Calculated properties

LAK on r2SCAN geometries gives an O atom (bonded to 2 In and 1 Ga at 1.84 to 2.20 Å) in glassy InGaZnO<sub>4</sub> (defect-free, quenched sample 5) (remark: such values missed their lab check; a learned potential made the glass) an electric quadrupole coupling constant C_Q of the O-17 nucleus of 3.95 MHz.